Computed values

Formula, Symmetry, Theory, Result
Rb2CeNb2O7, "Cmcm, #63", r2SCAN+U, net magnetic moment μ 0.00 Bohr magnetons per atom
Ac4N2Te2Se, "C2/m, #12", r2SCAN+rVV10, energy above the ground-state hull 4 meV per atom; E_coh 5.56 eV per atom; density 7.80 g/cm3; formation energy E_f calculated with spin–orbit coupling (SOC) -1.919 eV per atom
Y2PdTe, "R3m, #160", r2SCAN+rVV10, real part of the dielectric function at 633 nm -0.18; imaginary part of the dielectric function at 633 nm 7.2
MnPd2Au5, "Pbam, #55", DFT-r2SCAN, nearest-neighbour bond length d(Pd–Au) 2.80 angstrom; nearest-neighbour bond length d(Mn–Au) 2.81 angstrom
Zr3Al3C5, "P63/mmc, #194", DFT-r2SCAN, mean Bader charge on zirconium atoms 1.97 e; mean Bader charge on aluminum atoms 2.37 e; mean Bader charge on carbon atoms -2.60 e
Rb2CrBr2Cl2, "Cmce, #64", r2SCAN+U+rVV10, net magnetic moment μ 0.57 Bohr magnetons per atom
Ba11W4O23, "P1, #1", DFT-r2SCAN, nearest-neighbour bond length d(W–O) 1.82 angstrom; nearest-neighbour bond length d(Ba–O) 2.51 angstrom
BaRhPdSb2, "P4/nmm, #129", DFT-r2SCAN, resistivity–mean free path product along the worst axis 173 ×10⁻¹⁶ Ω m²